DFT results

Task: estimate the r²SCAN+rVV10 result for the reaction Al(CH3)2* + F* → Al vacancy + AlF(CH3)2(g) at a top Al atom (originally bonded to 2 O and 2 F) on amorphous Al2O3 with 7.2×10¹⁴ F atoms/cm² (surface area of 1.11 nm² per cell) (remark: not checked against measurements; a state may be metastable; one patch of a glass that a learned potential made; the surface is metastable, as it has a lower form).
Answer: etch product desorption energy 2.72 eV

Task: estimate the ωB97M-V//r²SCAN+rVV10 result for the reaction Al(acnac)* + 2 F* → Al vacancy + AlF2(acnac)(g) (acnac = 4-iminopent-2-en-2-olate) at a top Al atom (originally bonded to 5 F) on α-AlF3(01-12) at its fivefold site (1.92 nm² cell) (remark: not checked against measurements).
Answer: etch product desorption energy 5.53 eV

Task: estimate the RPBE//r²SCAN+rVV10 result for the reaction Hf(OCH3)4* → Hf vacancy + Hf(OCH3)4(g) at a top Hf atom (originally bonded to 5 F and 1 O) on amorphous HfO2 with 6.7×10¹⁴ F atoms/cm² (surface area of 1.19 nm² per cell) (remark: not checked against measurements; one patch of a glass that a learned potential made; the surface is metastable, as it has a lower form).
Answer: etch product desorption energy 2.03 eV